First-principles data

At the DFT (r2SCAN) level, SrAs2O6 in P63/mcm shows an E_f of -1.9 eV/atom.

At the r2SCAN+U level, trigonal LiMnAlF6 in P312, trigonal (remark: the magnetic order is undecided) shows a magnetic moment per atom of 0.0 Bohr magnetons per atom.